Q: What does rev-vdW-DF2//r2SCAN+rVV10 give for the reaction Ga(acac)2* + F* + Hacac(g) → Ga(acac)3* + HF(g) at a top Ga atom (originally bonded to 6 F) on GaF3 (01-12) facet at its site of sixfold coordination (lateral cell area of 2.01 nm²) (remark: not checked against measurements; a state may be metastable)?
A: The reaction energy of ligand uptake is 1.04 eV.

Q: What does RPBE//r2SCAN+rVV10 give for the reaction Zr(PEt3)* + PEt3(g) → Zr(PEt3)2* at a top Zr atom (originally bonded to 6 F; already out on the surface, 6.4 Å from its lattice site) on F-covered monoclinic ZrO2(-111), 18.0 F atoms/nm² (rebuilt surface geometry, in-plane cell area 1.33 nm²) (remark: not checked against measurements; a state may be metastable; crowded by its periodic images; the surface has many rebuilt forms, and lower ones may exist; the surface is metastable, as it has a lower form)?
A: The reaction energy of ligand uptake is -0.15 eV.

Task: estimate the rev-vdW-DF2//r2SCAN+rVV10 result for the reaction AlI* + F* + HI(g) → AlI2* + HF(g) at a top Al atom (originally bonded to 5 F) on α-phase AlF3(11-20) (lateral cell area of 1.39 nm²) (remark: not checked against measurements; a state may be metastable).
Answer: reaction energy of ligand uptake 0.95 eV

Q: What does rev-vdW-DF2//r2SCAN+rVV10 give for the reaction HfI2* + F* + SiI4(g) → HfI3* + SiFI3(g) at the added Hf atom (originally bonded to 6 F) on HfF4(100) slab with one more HfF4 unit (lateral cell area of 1.52 nm²) (remark: not checked against measurements)?
A: The reaction energy of ligand uptake is -0.02 eV.